compound & space group & case & method & calculated energy gap [eV] \\
\hline
Hg4Zn2S3Te3 & P3m1, no. 156 & at 1.5 GPa & B3LYP & 0.60 \\
Co3RuNi4 & P4/mmm, no. 123 & - & DFT (PBEsol) & 0.00 \\